Simulation summary

dielectric-dependent range-separated hybrid r²SCAN run on Nb on Mo's site beside an adatom of H in free-standing monolayer 2H-MoTe2 (remark: the defect holds the carrier little better than the perfect sheet does; the same atoms are lower as another defect; such values missed their lab check) finished: E(−/0) - E_VBM = 1.86 eV, E_CBM - E(−/0) = 0.04 eV, ε(0/-1) vs. vacuum = -3.54 eV
PBEsol on r²SCAN geometries run on Cu_i in amorphous TeO2, average of the lowest-energy sites of the cells (remark: not checked against measurements; a learned potential made the glass) finished: E(+/2+) - E_VBM = 0.92 eV, E(−/+) - E_VBM = 1.65 eV
r2SCAN run on Ge, substitutional Y atom, lowest formation energy configuration for each q (remark: one charge would lose its carrier to a band) finished: E(−/+) - E_VBM = -0.03 eV, pressure dependence of the (+1/-1) level above E_V, d(E_T − E_V)/dP = -10 meV/GPa, pressure coefficient of E_C − ε(+1/-1) = 57 meV/GPa
r2SCAN run on an extra Ni atom in organosilicate glass (SiCOH) with two methyl groups to three Si, mean over cells' lowest sites (remark: not checked against measurements; the glass is a bond-switching model) finished: E(+/2+) - E_VBM = 1.12 eV, E(0/+) - E_VBM = 3.37 eV, E(−/0) - E_VBM = 5.19 eV
r²SCAN with HSE06 band edges run on α-Si3N4 in P31c, trigonal, Ti interstitial defect (remark: a lower state may be missing; less sure for a partly filled d or f shell; an unsure finite-size correction; the host's gap may be too narrow) finished: E(2+/3+) - E_VBM = 0.64 eV, E_CBM - E(2+/3+) = 5.49 eV
dielectric-dependent range-separated hybrid r²SCAN run on P_Se in free-standing monolayer 2H-MoSe2 (remark: such values missed their lab check) finished: E(0/+) - E_VBM = -0.10 eV, E_CBM - E(0/+) = 2.53 eV, ε(+1/0) vs. vacuum = -6.08 eV, E(−/0) - E_VBM = 0.96 eV, E_CBM - E(−/0) = 1.48 eV, ε(0/-1) vs. vacuum = -5.03 eV
r2SCAN run on single Sr atom inserted into an amorphous SiCN:H network with 39 at.% H, average of the lowest-energy sites of the cells (remark: not checked against measurements; the glass is a bond-switching model; a charge between them is left out, as it didn't stay on the guest) finished: E(0/2+) - E_VBM = 1.51 eV
r²SCAN with HSE06 band edges run on α-AlF3, Zr substitutional on Al (remark: less sure for a partly filled d or f shell; the host's gap may be too narrow; this method missed its lab check) finished: E(0/+) - E_VBM = 7.57 eV, E_CBM - E(0/+) = 2.95 eV, E(−/0) - E_VBM = 9.35 eV, E_CBM - E(−/0) = 1.16 eV